bismuth ruthenium iron oxide (Bi2RuFeO6) (R3, #146), (0001) in-plane biaxial strain of -1% by PET-OMat-S (machine-learned potential) -> volume 13.2 Å³/atom